Simulation summary

r²SCAN run on rhombohedral Ca3MnNi8 (space group R3m) finished: shear modulus G = 47.4 GPa, Young modulus = 125 GPa, negative ratio of transverse to axial strain = 0.32, D_calc = 6.24 g/cm3, bulk modulus = 112 GPa, universal anisotropy index A^U = 0.14
r²SCAN run on tetragonal Pd5CuAu4 (space group P4/mmm) finished: g(E_F) = 0.49 per eV per atom
r²SCAN+SOC run on tetragonal RbTlGeI4 (space group I4mm) finished: spin splitting ΔE_VB = 0.00 meV, spin splitting of the conduction band = 0.00 meV, conduction-band spin-splitting coefficient α = 0.19 eV Å
r²SCAN run on monoclinic Y2Ni3Si2 (space group C2/m) finished: minimum nickel–silicon bond distance d_min = 2.30 angstrom, minimum yttrium–silicon bond distance d_min = 2.90 angstrom
r²SCAN run on VMoFe2 (space group P4/mmm) finished: minimum vanadium–iron bond distance d_min = 2.53 angstrom, minimum molybdenum–iron bond distance d_min = 2.63 angstrom
r²SCAN run on Sr2AgGe (space group Fm-3m) finished: dip position in the reflection spectrum = 510 nm, dip reflectance = 46 %
r²SCAN run on Ni5Cu2Zn (space group I4/mmm) finished: mean Bader atomic volume of nickel = 11.1 Å^3, mean Bader atomic volume of copper = 10.9 Å^3, mean Bader atomic volume of zinc = 10.3 Å^3
HSE run on monoclinic BaSr2TcO6 (space group Pc) finished: size of the largest magnetic moment inside any technetium atomic sphere = 0.54 μB
r²SCAN run on hexagonal Ti2RuAl3 (space group P63/mmc), 99Ru Mössbauer spectrum finished: δ_IS (Ru, rel. to Ru metal) = -0.12 mm/s, Ru quadrupole interaction eQV_zz = 0.15 mm/s, electric field gradient V_zz at Ru = 2.00 ×10²¹ V/m², η_Q(Ru) = 0.00
r²SCAN shifted to the HSE06 gap run on orthorhombic YAgSnS4 (space group Imma) finished: static refractive index n(0) = 2.67, high-frequency relative permittivity = 7.11, index of refraction n for 589 nm light = 2.78, double refraction at long wavelengths = 0.073, double refraction for 589 nm light = 0.060, direct absorption onset at α = 1 μm⁻¹ = 1.12 eV
r²SCAN run on hexagonal La4In5 (space group P63/mcm) finished: volume-normalized absorption cross section of a small nanosphere in water (400–700 nm) = 23 μm²/μm³, volume-normalized absorption cross section of a small nanosphere in water (700–1350 nm) = 4.3 μm²/μm³
r²SCAN+rVV10 run on monoclinic K3LiNp2S6 (space group C2/m) finished: m_e*[010] = 4.9 mₑ, electron m* (∥ a) = 14 mₑ
r²SCAN+U run on monoclinic Ba3CeV2O9 (space group C2) finished: effective mass of electrons = 11.00 mₑ
r²SCAN run on KLiCdH4 (space group P63) finished: m_n* parallel to the (001) plane = 0.90 mₑ, m_e*[001] = 2.2 mₑ
r²SCAN+rVV10 run on tetragonal Pa2InSb3 (space group P-4m2) finished: real part ε_1 of the complex permittivity for 633 nm light = 3.1, imaginary part of the dielectric function at 633 nm = 25
r²SCAN+rVV10 shifted to the HSE06 gap run on monoclinic Cu2SnTe2 (space group C2/c) finished: index of refraction at 589 nm for light polarized 10° from the c-axis = 2.60, refractive index nearly perpendicular to (100) at a wavelength of 589 nm = 3.24, index of refraction for b-polarized light (589 nm) = 5.20
HSE run on triclinic KHSe3 (space group P-1) finished: theoretical minimum direct energy gap = 1.99 eV, theoretical band-gap energy (incl. SOC) = 1.81 eV
r²SCAN+rVV10 run on C2H7ClN4S (space group P21/c) finished: electric field gradient V_zz at S = 20.7 ×10²¹ V/m², η_Q(S) = 0.79, S quadrupolar coupling constant C_Q (absolute value) = 34.8 MHz, highest nuclear quadrupole resonance frequency of sulfur = 19.1 MHz, electric field gradient V_zz at Cl = -1.90 ×10²¹ V/m², η_Q(Cl) = 0.79
r²SCAN run on tetragonal Nb5Ru (space group P4/mmm) finished: formation energy from the elements = -0.15 eV per atom
r²SCAN run on tetragonal Y2ScIn (space group P4/mmm) finished: mean Bader atomic volume of yttrium = 21.9 Å^3, mean Bader atomic volume of scandium = 21.6 Å^3, mean Bader atomic volume of indium = 43.1 Å^3
r²SCAN run on tetragonal Sr2ScNi3As4 (space group P-4m2) finished: real part ε_1 of the complex permittivity for 633 nm light = 4.0, imaginary part of the dielectric function at 633 nm = 11
r²SCAN+U run on monoclinic Sr3Co2RhO9 (space group C2) finished: average volume per atom = 11.9 Å3/atom
r²SCAN run on HfZrZn4 (space group Immm) finished: density of states at the Fermi energy including spin-orbit interaction = 0.57 per eV per atom, spin-orbit-corrected cohesive energy E_coh = 3.23 eV per atom
HSE run on ZnN4H8Te (space group P21) finished: theoretical electronic band gap = 4.07 eV
r²SCAN+rVV10 run on orthorhombic Y3SbSe2 (space group Immm) finished: L* (CIELAB colour) = 49, CIELAB a* = -5, CIELAB b* (+ yellow, − blue) = -12, chroma (C*_ab) = 13
r²SCAN+rVV10 run on KTlCl4 (space group I41/a) finished: elastic constant C11 = 28.5 GPa, elastic constant C12 = 15.2 GPa, elastic constant C13 = 12.1 GPa, elastic constant C33 = 25.4 GPa, elastic constant C44 = 6.3 GPa, elastic constant C66 = 8.8 GPa
r²SCAN run on tetragonal Ba2SrRuO6 (space group I4/m) finished: D_calc = 5.99 g/cm3
r²SCAN shifted to the HSE06 gap+SOC run on orthorhombic KPbIF2 (space group Cmcm) finished: index of refraction for a-polarized light (589 nm) = 2.07, index of refraction for b-polarized light (589 nm) = 1.97, index of refraction for c-polarized light (589 nm) = 2.04
HSE run on trigonal ScCrTeO6 (space group P-31c) finished: size of the largest magnetic moment inside any chromium atomic sphere = 2.44 μB
r²SCAN run on cubic Ba2BiIrO6 (space group Fm-3m) finished: theoretical band-gap energy (incl. SOC) = 0.00 eV
r²SCAN run on tetragonal Rh3AgZn4 (space group P4/mmm) finished: electric field gradient V_zz at Ag = 0.61 ×10²¹ V/m², η_Q(Ag) = 0.00, electric field gradient V_zz at Zn = -1.82 ×10²¹ V/m², η_Q(Zn) = 0.67, Zn quadrupolar coupling constant C_Q (absolute value) = 5.38 MHz, highest nuclear quadrupole resonance frequency of zinc = 1.50 MHz
r²SCAN+rVV10 run on orthorhombic Ca6Bi3O (space group Cmc21) finished: density of states at the Fermi energy including spin-orbit interaction = 0.31 per eV per atom